First-principles data

formula  symmetry  case  theory  remark  result
TaW2Mo  Imm2, No. 44  (010) slab, film 11.2 angstroms in thickness  HSE06  doubtful: it includes the strain energy of another functional's geometry  surface energy 3.41 J/m2
Mg3Y3PtSi2  P-62m, No. 189  (10-10) slab, film 12.4 angstroms in thickness  PET-OMat-S (machine-learned potential)  -  surface energy 1.20 J/m2
Cd2Zn6S5Te3  P3m1, No. 156  In_Zn center (site 5 of 6), sublattice concentration 1/18  r²SCAN  -  lattice constant a 4.089 Å; lattice constant c 27.25 Å; mean distance from the doped site to its 4 nearest neighbours 2.711 Å; change in volume per atom 1.695 %
sanmartinite (ZnWO4)  -  Fe_Zn center, sublattice concentration 1/4  r²SCAN  -  substitution energy 0.59 eV